First-principles data

MgSnSe2 (R-3m)
functional: DFT-r2SCAN
electronic permittivity by r2SCAN: 10.76

Ba$_{2}$Sr$_{2}$Ti$_{3}$GeO$_{12}$ (R-3m)
functional: DFT-r2SCAN
electronic permittivity by r2SCAN: 5.37

K3Ag3P2 (R-3m)
functional: DFT-r2SCAN
electronic permittivity by r2SCAN: 6.83

eta-AlF$_{3}$
functional: DFT-r2SCAN
electronic permittivity by r2SCAN: 1.69

Ba2SnBrF5 (P4mm)
functional: DFT-r2SCAN
electronic permittivity by r2SCAN: 3.01

InO(OH) (Pmn2$_{1}$)
functional: DFT-r2SCAN
electronic permittivity by r2SCAN: 3.84

LuYAg$_{2}$S$_{4}$ (Imm2)
functional: DFT-r2SCAN
electronic permittivity by r2SCAN: 7.01

NaZnF$_{3}$ (R3c)
functional: DFT-r2SCAN
electronic permittivity by r2SCAN: 2.16